First-principles data

With r2SCAN+SOC, we obtain for Au3Cu (space group Pm-3m) a density of electronic states g(E) within roughly 0.4 eV on either side of the Fermi level of 0.265 states/eV per atom.